{"compound": "Ca₅Mg₄Y", "space_group": "P4/mmm, No. 123", "system": "(101) face, 15.2 Å thick", "method": "GGA-PBEsol", "surface energy γ [J m⁻²]": 0.7}
{"compound": "GdPt2Ge2", "space_group": "P4/nmm", "system": "(100) surface, 8.5 Å film", "method": "PET-OMat-S (machine-learned potential)", "surface energy γ [J m⁻²]": 1.2}
{"compound": "Ti₅CrRh₄", "space_group": "P4/mmm, No. 123", "system": "(110) face, 8.4 Å thick", "method": "GGA-PBEsol", "surface energy γ [J m⁻²]": 2.3}
{"compound": "LiGaPb₂O₆", "space_group": "P3̄1m, No. 162", "system": "(101̄0) face, 18.7 Å thick", "method": "r²SCAN", "surface energy γ [J m⁻²]": 1.2}